Task: estimate the r2SCAN meta-GGA result for tetragonal PdCu2Ge [No. 119].
Answer: copper 3d density of states at the Fermi energy per eV per copper atom 0.16, palladium 4d density of states at the Fermi energy per eV per palladium atom 0.29, germanium 4s density of states at the Fermi energy per eV per germanium atom 0.11 and germanium 4p density of states at the Fermi energy per eV per germanium atom 0.54

Q: What does r2SCAN meta-GGA give for tetragonal Sn7Fe5 [No. 107]?
A: The iron 3d density of states at the Fermi energy per eV per iron atom is 0.63, the tin 5s density of states at the Fermi energy per eV per tin atom is 0.081 and the tin 5p density of states at the Fermi energy per eV per tin atom is 0.29.

Task: estimate the r2SCAN meta-GGA result for tetragonal IrRh2Co [No. 139].
Answer: cobalt 3d density of states at the Fermi energy per eV per cobalt atom 1.17, rhodium 4d density of states at the Fermi energy per eV per rhodium atom 0.74 and iridium 5d density of states at the Fermi energy per eV per iridium atom 0.62

Task: estimate the r2SCAN meta-GGA result for C14 Laves phase ScTc2 [P63/mmc].
Answer: scandium 3d density of states at the Fermi energy per eV per scandium atom 0.55 and technetium 4d density of states at the Fermi energy per eV per technetium atom 1.13

Task: estimate the r2SCAN meta-GGA result for Sr4CaPd2 [Ima2].
Answer: strontium 4d density of states at the Fermi energy per eV per strontium atom 0.56, calcium 3d density of states at the Fermi energy per eV per calcium atom 0.39 and palladium 4d density of states at the Fermi energy per eV per palladium atom 0.056

Task: estimate the r2SCAN meta-GGA result for hexagonal NiLa5Ge3 [No. 193].
Answer: lanthanum 5d density of states at the Fermi energy per eV per lanthanum atom 1.00, lanthanum 4f density of states at the Fermi energy per eV per lanthanum atom 0.088, nickel 3d density of states at the Fermi energy per eV per nickel atom 0.20, germanium 4s density of states at the Fermi energy per eV per germanium atom 0.019 and germanium 4p density of states at the Fermi energy per eV per germanium atom 0.25

Q: What does r2SCAN meta-GGA give for cubic Ir7Mg4As6 [No. 229]?
A: The iridium 5d density of states at the Fermi energy per eV per iridium atom is 0.48, the arsenic 4s density of states at the Fermi energy per eV per arsenic atom is 0.072 and the arsenic 4p density of states at the Fermi energy per eV per arsenic atom is 0.20.

Q: What does r2SCAN meta-GGA give for tetragonal AgPt9Fe2 [No. 123]?
A: The iron 3d density of states at the Fermi energy per eV per iron atom is 0.37, the platinum 5d density of states at the Fermi energy per eV per platinum atom is 0.74 and the silver 4d density of states at the Fermi energy per eV per silver atom is 0.17.